Simulation summary

Y6PtTe3Se2 in C2/m / r2SCAN+rVV10 / bulk modulus 68 GPa
CoK$_4$P$_2$S$_8$ in P$\bar{1}$ / r2SCAN+rVV10 / Neel temperature 0.66 K / mean field temperature 1.7 K / Curie Weiss temperature -1.7 K / magnon bandwidth 0.87 meV / fastest magnon speed 0.71 km/s
PTO in C2/m / r2SCAN+rVV10 (remark: elastically unstable) / elastic constant (C11) 130 GPa / elastic constant (C12) 82.2 GPa / elastic constant (C13) 60.2 GPa / elastic constant (C22) 137 GPa / elastic constant (C23) 65.9 GPa / elastic constant (C33) 85.4 GPa
Cl$_6$CsLiRe in P312 / r2SCAN+rVV10 / formation energy -1.53 eV per atom